DFT results

At the transition-state theory on HSE06-D3(BJ)//r²SCAN+rVV10 level, the reaction O-[C5H13O2Si]* + MoCl5 → O-MoCl4* + [C5H13O2Si]Cl at a full inhibitor layer of trimethoxy(propyl)silane (bound by Si(nPr)(OMe)3 + H* → SiC5H13O2* + CH4O; 2.8 per nm²), less one molecule per cell, on amorphous SiO2 with 4.1 OH per nm² (1.45 nm² cell, gas at 10 Pa) (remark: not checked against measurements; one patch of a glass that a learned potential made; the slab has a lower form; with estimated vibrations) shows a log10 of the forward rate constant from the adsorbed state (s⁻¹) at 400 °C of -6.6.